Computed values

Formula  Symmetry  System  Method  Remark  net magnetization [μB per atom]
ZrCo2Ni4  -  thin (101)-oriented layer, thickness t ≈ 11 Å (ordered-cell indices), Pd substitution at the outermost Ni sites  DFT-HSE06  -  0.76
Co2NiGa3  P-3m1  (10-10) surface, 7.0 Å film  DFT-r2SCAN  -  0.36
Ti2MnSeS5  Cm  -  DFT-r2SCAN  -  0.33
CuAgBiF8  Cm  -  SCAN+rVV10  -  0.10
IrNi4 (101)  I4/m  t_film = 9.0 Å  DFT-HSE06  -  0.93
Co2N  -  (100) film, about 8 Å thick, with Zn for the outermost Co  DFT-PBEsol  -  0.05
U2Ni2Sn  P4/mbm  (100) surface, 13.3 Å film  DFT (LDA)  -  0.31
VRuCoGa  F-43m  (110) surface, 4.1 Å film  WC  -  0.00
Fe2Co3Ge (10-10)  P-3m1  t_film = 3.4 Å  DFT-HSE06  -  1.96
RuNi3Cu2 (11-20)  P3m1  t_film = 7.6 Å  BEEF-vdW  -  0.32
FeCoSi  P-62m  (10-10) surface, 10.1 Å film  HISS  doubtful: the run may have ended in a false, metastable or unconverged electronic or spin state  1.33
RbMnVBr6 (11-20)  P312  t_film = 6.7 Å  DFT-HSE06  -  0.78
FeAu4  -  thin (101)-oriented layer, ≈8-Å-thick layer, film plane {551} in the underlying cubic frame  rMS-RPBEl  -  0.65
Co2In3AgCu4  Amm2  -  DFT-r2SCAN  -  0.36
NpAs2 (100)  P4/nmm  t_film = 3.9 Å  DFT (LDA)  -  0.99
CrTi2Te4  -  (110) film, about 7 Å thick (on the ordered crystal's own axes), with S for the outermost Te  DFT-r2SCAN  -  0.86